A Zn atom (bonded to 4 O at 1.92 to 2.14 Å) in a-InGaZnO4 (low density, 4.75 g/cc) (defect-free, quenched sample 5) was studied in r²SCAN with semicore states (remark: such values missed their lab check; a learned potential made the glass), where its ⁶⁷Zn quadrupole coupling C_Q (eQV_zz/h) equals 23.8 MHz.